1. OH-terminated amorphous SiO2 (4.1 OH nm⁻²), band of the O-H stretch of hydrogen-bonded OH bonded to Si (one mode per cell) at the reacting site before the step O-H* + (O)2HfCl2* → (O)3HfCl* + HCl (earlier: HfCl4 binds at O-H and loses Cl as HCl, then the grafted group loses Cl as HCl to another O-H), supercell cross-section 1.5 nm²: PBEsol (remark: such values missed their lab check in r2SCAN+rVV10; one small patch, and a learned potential made the glass) harmonic wavenumber 3414 cm-1
2. diamond cubic Si (Fd-3m, cubic), complex formed by substitutional Sb and C in an interstitial position, charge -1, Cs symmetry, local vibrational mode: the 3rd highest of 3, mostly of atoms other than the defect's C: HSE06 at r2SCAN's lattice harmonic wavenumber (64-site cell, one k-point) 549 cm-1